Bi2PdSrO6 (R3), Lu incorporated on the Sr sublattice (LuSr), 1 of 4 replaced by GGA-PBEsol (remark: doubtful) => net magnetic moment of the simulation cell (spin only) 0.481 Bohr magnetons, highest spin magnetic moment among all atomic sites 0.079 Bohr magnetons